Computed values

Q: What does r2SCAN+rVV10 give for the band of the O-H stretch of weakly hydrogen-bonded OH bonded to Si (one mode per cell) at the reacting site before the step O-HfCl3* + H2S → O-HfCl2(SH)* + HCl (earlier: HfCl4 binds at O-H and loses Cl as HCl) on α-cristobalite SiO2(101) with a single-silanol density of 4.9 nm⁻² (in-plane cell area of 1.6 nm²)?
A: The mean length of the bonds involved in the stretch is 0.969 Å, the Cartesian harmonic force constant k coupling the two atoms along their bond is 45.3 eV/Å² and the H···Cl hydrogen bond distance is 2.26 Å.

Task: estimate the r2SCAN+rVV10 result for the band of the antisymmetric C-H stretch of CH3 bonded to Si (6 modes per cell) at the reacting site after the step Si-H* + SiMe3Cl → Si-SiMe3* + HCl on H-passivated Si(100)-2×1 surface made up of H–Si–Si–H dimers (in-plane cell area of 1.2 nm²) (remark: the product may have lower forms).
Answer: mean length of the bonds involved in the stretch 1.093 Å and Cartesian harmonic force constant k coupling the two atoms along their bond 30.2 eV/Å²